Computed values

r²SCAN gives LiMn6Ge6 (P6/mmm) (elements: Ge and Mn) an energy cost of the most favourable interchange of one germanium atom and one manganese atom of 2.11 eV. r²SCAN gives Hf23MgN12 (Pmm2) a density ρ of 12.94 g/cc, an energy relative to the most stable decomposition products of 62 meV/atom, a cohesive energy per atom of 7.00 eV atom⁻¹ and a total DOS at the Fermi energy of 0.36 per eV per atom. r2SCAN+rVV10 predicts that the (210) surface of Ga4Sb3As (P-43m) has a surface energy γ of 0.87 J m⁻². r2SCAN+rVV10 predicts that C6H8N4S (C2/c) has a ΔHf of -0.03 eV atom⁻¹. r2SCAN+U gives a neutral V vacancy in orthorhombic CaVO3 (Pnma) a net magnetic moment of the vacancy supercell relative to the pristine supercell of 1 μ_B. r²SCAN predicts that CdPd2Pt(021) (Cmmm) has a workfunction of 4.88 eV. r2SCAN+rVV10 gives SnW17Se36 (P-6m2) a density ρ of 8.91 g/cc, an energy relative to the most stable decomposition products of 64 meV/atom and a cohesive energy per atom of 5.05 eV atom⁻¹. HSE gives N3SrW (P1) a calculated direct gap Eg^dir of 2.25 eV. r²SCAN gives LiZnPS4 (lithium zinc thiophosphate) (I-4) a ΔHf of -0.79 eV atom⁻¹. r²SCAN gives InGa2AlO6 (Pna21) an electronic part of the relative permittivity at the r²SCAN level of 3.72. band alignment (HSE06, as a correction to r2SCAN+rVV10) gives MnO4Pr(100) (I41/amd) (remark: 4f levels left out) a HSE06 limiting injection barrier from Si of 0.03 eV, a hole barrier height from Si (HSE06, most stable facet) of 2.04 eV and a HSE06 electron injection barrier from silicon at the most stable face of 0.03 eV. HSE gives P5Sc (P21/m) a calculated direct gap Eg^dir of 1.19 eV.